crystal	symmetry	case	theory	remark	formation energy [eV]
Ir$_3$InB (iridium indium boride)	#221	neutral In monovacancy, 40-atom supercell, referenced to the pure elements	DFT-PBEsol	-	2.9
Cr-Pd-Ga compound CrPd$_{14}$Ga	#123	neutral B in an interstitial position, 32-atom supercell, referenced to the pure elements	DFT-r2SCAN	-	-1.0
HgBa2CuO4	P4/mmm	neutral Hg-on-Ba antisite, 32-atom cell, from the pure elements	DFT-PBEsol	-	6.3
Li$_3$AlGa$_2$O$_6$ (lithium aluminum gallium oxide)	#12	neutral Ga-on-Li antisite defect (site 2 of 2), 36-atom supercell, referenced to the pure elements	MS1	doubtful: the cell isn't fully relaxed	6.1
As$_5$Ga$_6$P	#115	neutral Ga-on-As antisite defect (site 3 of 3), 24-atom supercell, referenced to the pure elements	DFT-HSE06	doubtful: it includes the strain energy of another functional's geometry	2.6
Mg-Zr-Ni compound Mg$_{14}$ZrNi	#187	neutral Mg monovacancy (next to 10 Mg and 2 Zr), 32-atom supercell, referenced to the pure elements	optPBE-vdW	doubtful: it includes the strain energy of another functional's geometry	1.2
Mg-In-Ga compound Mg$_5$In$_4$Ga	#123	neutral Mg monovacancy (site 3 of 3), 40-atom supercell, referenced to the pure elements	PET-OMat-S (machine-learned potential)	doubtful: it relaxed to a cell whose proportions differ from the given one's by over 8%	0.6
Mg-Sc-Pd compound MgScPd$_6$	#123	neutral Mg-on-Sc antisite defect, 32-atom supercell, referenced to the pure elements	AM05	doubtful: it includes the strain energy of another functional's geometry	1.7